First-principles data

SnGe₂SeTe₂ (Cm), +0.75% [010] uniaxial strain by DFT (r2SCAN) => lattice parameter a 18.66 Å, lattice constant b 4.235 Å, unit cell dimension c 4.369 Å, density 5.826 g cm⁻³, ⟨dNN⟩ 2.744 Å, distance from germanium to the closest atom in its first coordination shell 2.619 Å
Ca₂MgCu₄Ga₃ (P4̄m2) by r²SCAN+SOC => density of electronic states g(E) within roughly 0.2 eV on either side of the Fermi level 0.432 states/eV per atom
Ba5Sr3Ca2Zn2 (I4mm), I4mm order with 53% unlike pairs by hybrid DFT (HSE06) => density of electronic states g(E) within roughly 0.4 eV on either side of the Fermi level 1.051 states/eV per atom
AgAuZnSiTe₄ (I4̄) by PET-MAD-S 1.6 (machine-learned potential) => mean atomic volume 29.6 Å³ per atom